Calculated properties

HSE06 predicts that the Mg–Si complex (MgHf–SiHf) in o-HfO2 (Pca21, no. 29) (charge -3, spin 1/2, about C1 symmetry, nucleus: O with 3 Hf at 2.07 to 2.14 Å, 2.72 Å from the atom with the most spin) (remark: the electron may be partly the host's own) has a N_p↑ − N_p↓ in the atom's PAW sphere of 0.017 electrons.
transition-state theory with Eckart tunneling on PW6B95-D3(BJ)//ωB97X-D3(BJ) gives the gas-phase ligand-exchange reaction Pt(CH3)2(CO)2 + AlH3 → PtH(CH3)(CO)2 + AlH2(CH3) (remark: not checked against measurements; a lower saddle may exist; overstated, as the saddle lies below the reactants) a log10 k_HPL at 100 °C (k in cm³/molecule/s) of -10.0, a log10 k_HPL at 200 °C (k in cm³/molecule/s) of -10.7, a log10 k_HPL at 300 °C (k in cm³/molecule/s) of -11.2 and a log10 k_HPL at 400 °C (k in cm³/molecule/s) of -11.5.
HSE06 predicts that Bi on Zn's site in MgZn7Se8 (F-43m) (an ordered alloy, on the 4b site with 4 Se neighbours at a mean 2.47 Å) has a closest bismuth–selenium distance, charge state +1 of 2.77 Å, a Δr(Bi) from the lattice site, q = +1 of 0.06 Å, a closest bismuth–selenium distance, charge state 0 of 2.78 Å and a Δr(Bi) from the lattice site, q = 0 of 0.74 Å.
PBEsol on rescaled r2SCAN geometries predicts that a free-standing 1.05 nm diameter [010] nanowire of Ni2Si (Pnma) (30 atoms per repeat, as Ni20Si10) (remark: functionals differ widely on its moments; its moments gain little, and may vanish with more k-points) has a maximum atomic magnetic moment of 0.00 μB.
ωB97X-D3(BJ) gives the first-order saddle point on the gas-phase protolysis pathway from Rh(CH2CHCH2)3 + HBr to Rh(CH2CHCH2)2Br + CH3CHCH2 (on the singlet potential energy surface) a length of the forming H–C bond of 1.47 Å and a Mayer bond order of the developing hydrogen–carbon bond of 0.33.
binary-encounter-Bethe (BEB) theory on G0W0 levels//ωB97X-D3(BJ) predicts that gaseous CF3CH2CF3 (name: 1,1,1,3,3,3-hexafluoropropane) (remark: not checked against measurements) has a total electron-impact ionization cross section at 15 eV of 0.0243 Å², a total electron-impact ionization cross section at 20 eV of 1.23 Å², a total electron-impact ionization cross section at 30 eV of 4.81 Å², a total electron-impact ionization cross section at 50 eV of 9.07 Å², a total electron-impact ionization cross section at 70 eV of 11.0 Å² and a total electron-impact ionization cross section at 100 eV of 11.9 Å².
r2SCAN+rVV10 gives the band of the O-H stretch of weakly hydrogen-bonded OH bonded to Si (the higher in wavenumber of 2 such; 2 modes per cell) at the reacting site before the step O-H* + Ru(EtCp)(dmpd) → O-Ru(dmpd)* + EtCpH (dmpd = 2,4-dimethylpentadienyl) on α-cristobalite SiO2(101) with 4.9 single silanols per nm² (1.6 nm² cell) (remark: such values missed their lab check in r2SCAN+rVV10; rough for a hydrogen-bonded group) an anharmonicity-corrected wavenumber (Morse model) of 3582 cm-1.
HSE06 on r2SCAN+rVV10 geometries predicts that polar orthorhombic (Pca21) HfO2 with Sc on 6.25% of the cation sites and compensating vacancies on 1.56% of the O sites ((001) film at +1% biaxial strain, one quasi-random Hf30Sc2O63 cell, uniform polarization reversal through the tetragonal structure) (remark: the tetragonal structure is distorted) has a computed bandgap energy (at the transition state) of 5.61 eV.